Calculated properties

We ran HSE06 on the Σ11 (332)[1-10] symmetric tilt grain boundary in diamond-cubic Si (remark: from thin grains and few k-points, so it can be tenths of an eV off; may depend on the cell's size) and found that its calculated band gap is 1.20 eV, its E_HOMO − E_VBM,bulk is -0.06 eV and its lowest unoccupied level measured from the bulk CBM is 0.01 eV.